Within HSE06, Mg1 Pb2 S3 (#164) is found to have a volume per atom of 23.5 Å3/atom.
The (001) surface of LiRuO3 (P21/m) (14.2 Å film) was studied in mBEEF (remark: doubtful: it includes the strain energy of another functional's geometry), where its E$_{surf}$ equals 0.74 J m-2.
A neutral Sn interstitial in TiSnPt2Se8 (C2/m) (24-atom cell) was studied in v2-sregTM, where its DOS within ~0.4 eV of E$_F$ equals 0.296 states/eV per atom.
Ca1 Ga4 O7 (#15) was studied in DD-r²SCANH, where its calculated widest DOS gap near the Fermi level E$_F$ equals 6.187 eV and its calculated HOMO-LUMO gap equals 6.187 eV.
Within r²SCAN, a P atom occupying a Te lattice site (site 1 of 2) in As3 Ge1 Te4 Y8 (#166) (sublattice concentration 1/8) is found to have a lattice parameter along the a axis of 8.412 Å, a unit-cell parameter c of 20.92 Å, a ⟨d$_{NN}$⟩ (dopant site, 6-fold coordination) of 2.926 Å and a per-atom volume change ΔV/V$_0$ of -1.621 %.
Within WC, the (001) face of Ca4 Mg1 (#114) (film thickness 11.5 Å) (remark: doubtful: the k-mesh, or the interpolation on it, may be too coarse) is found to have a work function of 1.61 eV.
The (10-10) surface of Zr3Rh2NiGa3 (P-62m) (18.5 Å film) was studied in BEEF-vdW, where its DOS within ~0.2 eV of E$_F$ equals 0.647 states/eV per atom.
The (100) face of Ir5 Rh4 (#139) (film thickness 16.1 Å) was studied in r²SCAN+SOC, where its work function equals 4.70 eV.
The (001) face of Al4 Cu7 Ga1 (#2) (film thickness 12.6 Å) was studied in r²SCAN, where its DOS within ~0.2 eV of E$_F$ equals 0.295 states/eV per atom.
Within mBEEF, Nb1 O4 V1 (#51) is found to have a calculated widest DOS gap near the Fermi level E$_F$ of 1.413 eV and a calculated HOMO-LUMO gap of 0.348 eV.
Within DD-r²SCANH, Hf1 K2 O6 Te1 (#225) is found to have a calculated widest DOS gap near the Fermi level E$_F$ of 5.656 eV and a calculated HOMO-LUMO gap of 5.656 eV.
The (001) face of N2 Sn1 (#205) (film thickness 12.7 Å) was studied in r²SCAN, where its calculated energy band gap equals 0.52 eV.